DFT results

Crystal, Symmetry, Case, lab value, Functional, Remark, Result
zinc-blende SiC, -, "v(Si)-H(i) associate, 3C polytype, charge -1, spin 1, about C3v symmetry, nucleus: C with 4 Si at 1.88 to 1.91 Å, 2.97 Å from the atom with the most spin, mean of 6 alike", -, DD-PBE0 on HSE06 geometries, -, ¹³C Fermi contact term a 6.63 MHz; axial component b of the carbon-13 hyperfine tensor (A∥ = a + 2b) 1.80 MHz; Voronoi spin population of the atom 0.032 electrons
single Cu adatom on Cu(111) with the in-plane lattice compressed by 1.5% in both directions, -, -, -, r2SCAN+rVV10, -, "minimum adatom–Cu distance at the TS of the lowest-barrier hop 2.29 Å; adatom height at the transition state of the easiest hop, relative to the clean surface's outermost atom 1.82 Å; net Bader charge at the saddle point of the lowest-energy hopping path 0.06 e; size of the adatom's Hirshfeld spin moment at the activated state of the easiest hop 0.00 μB"
gaseous P(CF3)⁻, -, "doublet, anion of: (trifluoromethyl)phosphorus", -, ωB97X-D3(BJ), -, ZPE 0.349 eV; lowest harmonic wavenumber ν̃_min 132 cm-1; largest harmonic wavenumber 1088 cm-1
AlF* → Al* + F* on Ir(111), -, -, -, harmonic transition-state theory on RPBE//rev-vdW-DF2, -, "base-10 logarithm of the forward reaction rate constant in s⁻¹ at 200 °C -16.5; base-10 logarithm of the forward reaction rate constant in s⁻¹ at 300 °C -11.5; base-10 logarithm of the forward reaction rate constant in s⁻¹ at 400 °C -7.9; log10 of the reverse rate constant in s⁻¹ at 300 °C, per site at unit coverages 11.0; log10 of the reactive sticking coefficient at 300 °C -1.5"
"β-Si3N4(0001) with mixed OH/NH termination (6.0 and 6.0 groups per nm², respectively)", -, "trichloro(cyclopentadienyl)hafnium adsorbed, slab cell with a surface area of 1.50 nm²", -, optB88-vdW//r2SCAN+rVV10, not checked against measurements; includes a surface proton's move; the slab has a lower form, molecular adsorption energy (negative if bound) -1.25 eV
"substrate-free ZrO2 film 7 cation layers thick, cut parallel to the (011) plane of the antipolar Pbca crystal", -, "indexed with a = 10.1 Å, b = 5.3 Å, c = 5.1 Å, no adsorbates", -, r2SCAN+rVV10, not checked against measurements, "surface energy (mean of both faces) 1.94 J m-2; ΔE vs. bulk monoclinic (P21/c) 659.3 meV per cation; bulk energy difference ΔE, parent phase minus monoclinic (P21/c) phase 21.0 meV per cation; abs(E_vac(top face) − E_vac(bottom face)) 0.00 eV"
wurtzite ZnO, P63mc, "N on O's site, in its lowest form at each charge", "ZnO (P63mc): defect level above the valence band 1.46 eV (for N, deep acceptor, (0/-1) transition, N on O site, photoluminescence)", r2SCAN, not checked against measurements, charge-state transition level (0/−1) referenced to the VBM 0.68 eV; pressure coefficient of the energy separation from the VBM up to the (0/-1) level 0 meV/GPa; pressure coefficient of the depth of the (0/-1) charge transition level below the conduction band edge 11 meV/GPa
amorphous 1:1:2 indium-gallium-zinc oxide, -, "Zn atom (bonded to 4 O at 1.89 to 2.13 Å), quenched sample no. 3, free of defects", -, HSE06 on r2SCAN geometries, such values missed their lab check; a learned potential made the glass, ⁶⁷Zn NQCC (C_Q) 25.0 MHz
amorphous 1:2:1 indium-gallium-zinc oxide, -, "Ga atom (bonded to 5 O; 3.75 Å from the defect) at an O vacancy holding one H (charge -1; as H on metal; the missing O was bonded to 1 In, 1 Ga and 1 Zn; nearest metals Ga at 1.7 Å, In at 2.1 Å, Zn at 2.5 Å, Ga at 2.9 Å and Ga at 3.1 Å)", -, r2SCAN, "such values missed their lab check; a learned potential made the glass; it may ionize in a larger cell; metals trap two of the electrons, and in HSE06 such forms are almost never as stable as charge +1", ⁷¹Ga QCC (C_Q) 7.0 MHz; EFG asymmetry parameter η 0.66
amorphous InGaZnO4 of low density (5.53 g/cm³), -, "In atom (bonded to 5 O; to 6 O without the defect; 2.42 Å from the defect) at an O vacancy holding one H (charge +1; as H on metal; the missing O was bonded to 3 In and 1 Ga; nearest metals Ga at 1.9 Å, In at 2.3 Å, In at 2.4 Å, In at 2.5 Å and In at 3.0 Å)", -, r2SCAN, "such values missed their lab check, which had only other elements; a learned potential made the glass", ¹¹⁵In C_Q 226 MHz; EFG asymmetry parameter η 0.86
amorphous Ga2O3, -, "O atom (bonded to 3 Ga; 2.88 Å from the defect) at an O vacancy holding one H (charge +1; as H on metal; the missing O was bonded to 3 Ga; nearest metals Ga at 1.7 Å, Ga at 1.9 Å, Ga at 2.1 Å, Ga at 3.3 Å and Ga at 3.4 Å)", -, r2SCAN, "not checked against measurements; a learned potential made the glass; without the cell's charged background, about 0.2 eV higher per unit of positive charge; with the core hole its sign may differ", initial-state contribution to the O 1s binding energy shift from the average over O atoms in the defect-free film -0.11 eV; initial-state O 1s core-level binding energy shift relative to the same atom in the defect-free structure -0.21 eV
the reaction CH3CH2OH* → CH3CH2O* + H* on Mo(110), -, -, -, optB88-vdW//rev-vdW-DF2, the same calculation in rev-vdW-DF2 missed its lab check, activation energy from the adsorbed reactant 0.26 eV; apparent activation energy relative to the gas-phase reactant -0.70 eV
C14 ScOs2, -, r2SCAN-optimized geometry, -, r2SCAN with spin–orbit coupling, -, ρ₀λ product along a (constant mean free path approximation) 19.4 ×10⁻¹⁶ Ω m²; ρλ along the c axis at constant λ 7.09 ×10⁻¹⁶ Ω m²; ρ_0λ from the directionally averaged conductivity in the constant-mean-free-path approximation 12.3 ×10⁻¹⁶ Ω m²
H-terminated Si(111) (one H per surface Si atom), -, "etch step (*Si)3SiH + I(g) → (*Si)3Si• + HI(g) (I• taking H), 1.15 nm² slab model", -, HSE06-D3(BJ)//r2SCAN+rVV10 with a CCSD(T) cluster correction, not checked against measurements; without the halogen atom's spin-orbit coupling, energy of adsorption before reaction (negative = favourable) -0.28 eV; ΔE_rxn with reactants and products at infinite separation 0.17 eV
wurtzite ZnO with Mg on 16.7% of the cation sites, -, "(0001) film at +2% biaxial strain, one quasi-random Zn40Mg8O48 cell", -, r2SCAN+rVV10, -, "V/N_cation 23.81 Å^3; c/a 1.535; mean dimensionless internal parameter, u 0.3928; mean of the two in-plane normal stresses (positive in tension) 4.0 GPa"
amorphous In-Ga-Zn oxide (In:Ga:Zn = 1:3:2), -, "Zn atom (bonded to 4 O and 1 H; to 5 O without the defect; 2.11 Å from the defect) at an O vacancy holding two H (charge 0; as two H on metals; the missing O was bonded to 1 Ga and 3 Zn; nearest metals Ga at 1.8 Å, Zn at 2.0 Å, Zn at 2.2 Å, Zn at 2.2 Å and Ga at 3.0 Å)", -, r2SCAN, such values missed their lab check; a learned potential made the glass, ⁶⁷Zn NQCC (C_Q) -32.9 MHz; EFG asymmetry parameter η 0.78